Ti3Rh4Si [Pmma] | r²SCAN | average Bader volume per Ti atom: 9.3 Å³ | average Bader volume per Rh atom: 18.1 Å³ | average Bader volume per Si atom: 13.3 Å³
SrCa2Sn4 [C2/c] | r²SCAN | plasma frequency ωp: 1.09 eV | vF,rms: 2.68 ×10⁵ m/s | ρ0λ product: 122 ×10⁻¹⁶ Ω m² | ωp,min: 1.03 eV | ħω_p (max): 1.17 eV | ρλ product along the best axis: 112 ×10⁻¹⁶ Ω m²
CoTi3V2(PO4)6 [P1, no. 1] | r²SCAN+U | width of the fully spin-polarized energy window below the VBM: 0.83 eV | energy separation between the spin-up and spin-down conduction band minima: 0.14 eV
Li2PbSiSe4 [Cm, no. 8] | r²SCAN | V/N: 24 Å³/atom
Sc2Te3 (scandium telluride) [Fdd2, no. 43] | r²SCAN+rVV10 | Pugh's ductility index (B/G): 1.63 | speed of longitudinal sound waves: 3.57 km s⁻¹ | transverse sound velocity: 2.07 km s⁻¹ | average sound velocity: 2.30 km s⁻¹ | Debye temp.: 219 K | minimum phonon thermal conductivity: 0.44 W/(m K)
MnSb2N4H8S4 [C2/c, no. 15] | r²SCAN+rVV10 | Mn-projected spin moment magnitude from a calculation with spin-orbit coupling: 4.21 Bohr magnetons
LiAuS (lithium gold sulfide) [Fddd, no. 70] | r²SCAN | principal component of the electric field gradient at the lithium site: 0.067 ×10²¹ V/m² | EFG asymmetry parameter η at the Li site: 0.99 | Li NQCC (absolute value): 0.065 MHz | maximum lithium nuclear quadrupole resonance (NQR) frequency: 0.037 MHz | principal component of the electric field gradient at the sulfur site: -8.91 ×10²¹ V/m² | EFG asymmetry parameter η at the S site: 0.72
Ba-Sr-Mg-Rh compound BaSrMgRh [R3m, no. 160] | r²SCAN+rVV10 | site-projected magnetic moment of Ba: 0.04 Bohr magnetons | site-projected magnetic moment of Sr: 0.03 Bohr magnetons | site-projected magnetic moment of Rh: 0.05 Bohr magnetons
YSc2P3 (yttrium scandium phosphide) [Immm, no. 71] | r²SCAN | ε1 at 633 nm: 8.4 | imaginary permittivity ε″ at 633 nm: 13
Ag4SiTe5 [I4, no. 79] | r²SCAN+rVV10 | formation enthalpy: 0.0 eV atom⁻¹
cubic Laves phase TbAl2 | r²SCAN | plasma frequency ωp: 3.64 eV | vF,rms: 3.57 ×10⁵ m/s | ρ0λ product: 16.8 ×10⁻¹⁶ Ω m²
MgAlB4 (magnesium aluminum boride) [Pbam, no. 55] | r²SCAN | first-neighbor distance r(B–B): 1.69 Å | dNN(Al–B): 2.20 Å | dNN(Mg–B): 2.53 Å